PtRuCuAl3 intermetallic (Pmm2, orthorhombic) by DFT (r2SCAN) -> resistivity at 300 K 21.5 μΩ cm
BaCuInSn intermetallic (R3m, rhombohedral), on the lattice of BaPdInSn by DFT (PBEsol) -> resistivity at 300 K 54.0 μΩ cm